DFT results

Al₅Pt₃ (Cmmm, #65) by EAM (force field) (remark: doubtful: it relaxed to a cell whose proportions differ from the given one's by over 8%) => lowest zone-center optical phonon frequency (negative if imaginary) 69.59 cm⁻¹
HgPd₅ (P4/mmm, #123) by PET-OMAD-S (machine-learned potential) => lowest zone-center optical phonon frequency (negative if imaginary) 66.42 cm⁻¹
Ag2MgSiSeTe3 (Cm) by DFT-PBEsol => lowest zone-center optical phonon frequency (negative if imaginary) 31.03 cm⁻¹
CuRuW₂ (P4/mmm, #123) by DFT-PBEsol => lowest zone-center optical phonon frequency (negative if imaginary) 126.5 cm⁻¹